GeSe, 2D slab, uniaxial strain of +0.8% in the sheet plane, transverse to the shortest primitive vector by DFT (PBEsol) (remark: doubtful) => hole effective mass m_h* harmonically averaged over directions 1.738 mₑ
TlAsF6 [R-3] by r2SCAN meta-GGA (remark: doubtful) => hole effective mass m_h* harmonically averaged over directions 3.213 mₑ
Al2PCl2Br [P2/m] by PBE+D3(BJ) => hole effective mass m_h* harmonically averaged over directions 1.268 mₑ, Hill-averaged shear modulus G_H 7.33 GPa, VRH Young's modulus 18.75 GPa, isotropic Poisson ratio (VRH) 0.279, longitudinal sound speed in the polycrystalline material 3.107 km/s
cesium barium iodide (CsBaI3) [Pnma], uniaxial strain ε = -0.75% along [001] by r2SCAN meta-GGA => hole effective mass m_h* harmonically averaged over directions 1.157 mₑ, total energy per atom referenced to zero strain 0.085 meV per atom, uniaxial tensile stress (negative in compression) -0.049 GPa